compound	space group	system	functional	enthalpy of formation [eV per atom]	expt.
Li1 Mn2 Sb1 Te1	P4mm, tetragonal	-	DFT-r2SCAN	-0.5	-
cubic SrVO3	Pm-3m	-	r2SCAN+U	-2.9	-
Cu3 Rb2 S3	P4/nmm, tetragonal	spin-restricted	DFT-r2SCAN	-0.7	-
In2 Li2 Si1 Sn1	I-42d, tetragonal	-	DFT-r2SCAN	-0.2	-
Cl5 W1	C2/m, monoclinic	-	DFT-r2SCAN	-1.1	Cl5 W1 (monoclinic, C2/m): formation enthalpy -514.2 kJ/mol (298 K)
Ag17Te2	P-3	no spin	r2SCAN+rVV10	0.0	-
Ni4 O19 Rb11 Te3	P1, triclinic	-	r2SCAN+U	-1.4	-
Bi2 Br1 O4 Tl1	P4/nbm, tetragonal	-	r2SCAN+rVV10	-1.2	-
Au1 Pb1 Yb1	F-43m, cubic	-	DFT-PBE	-0.6	-
SmCrTeO6	P-31c	-	DFT-HSE06	-2.2	-
Bi2 I2 Lu1 O4 Tl1	P4/mmm, tetragonal	-	r2SCAN+rVV10	-1.8	-
Ca2CrWO6	P21/c	-	DFT-PBE	-2.5	-